Within HSE06, an added F atom (bonded to 1 C at 1.48 Å and 1 Al at 2.15 Å with an angle of 112°; 0.4 Å into the amorphous Al2O3 from the interface at the C face (000-1) of 4H-SiC) at a C dangling bond (backed by three Si) with added F (charge 0; 0.4 Å into the 4H-SiC from the interface at the C face (000-1) of 4H-SiC) in a stack of Al2O3 on 4H-SiC(0001) (remark: one small model of the interface; includes a wider rearrangement of the stack) is found to have an IAO-derived net atomic charge q(F) in the ground state of -0.28 e. An added F atom (bonded to 2 Hf at 2.11 Å with an angle of 139°; 5.5 Å into the amorphous HfO2 from the interface) at an O vacancy with added F (charge +1; 5.5 Å into the amorphous HfO2 from the interface) in a stack of a-HfO2 on a-In2O3 was studied in HSE06 (remark: one small model of the interface), where its IAO-derived net atomic charge q(F) in the ground state equals -0.48 e. Within HSE06, an added F atom (bonded to 2 Ga at 1.84 to 2.03 Å with an angle of 136°; 1.7 Å into the amorphous InGa3Zn2O8 from the interface) at an O vacancy with added 2 F (charge 0; 1.4 Å into the amorphous InGa3Zn2O8 from the interface) in a stack of a-HfO2 on a-InGa3Zn2O8 (remark: one small model of the interface; includes a wider rearrangement of the stack) is found to have an IAO-derived net atomic charge q(F) in the ground state of -0.48 e. Within HSE06, an added F atom (bonded to 1 Si at 1.62 Å; 0.3 Å into the amorphous SiO2 from the interface) at a Si dangling bond (backed by three Si, a centre of the Pb family) with added F (charge 0; 0.3 Å into the Si0.75Ge0.25 from the interface) in a stack of SiO2 on Si0.75Ge0.25(110) biaxially strained to the Si lattice constant (remark: one small model of the interface) is found to have an IAO-derived net atomic charge q(F) in the ground state of -0.54 e.